Formula, System, Theory, Remark, "Ea,rev (from adsorbed products) [eV]"
β-Si3N4(0001) with 6.0 surface NH2 and 6.0 surface NH species per square nanometre, "reaction N-H* + Cu(acac)2 → N-Cu(acac)* + Hacac (first ligand exchange), surface cell area 1.50 nm²", RPBE//r²SCAN+rVV10, r2SCAN+rVV10 missed its lab check on barriers; a higher saddle may lie on the way; the saddle covers only a later part of the step; the saddle covers only part of the step, 0.06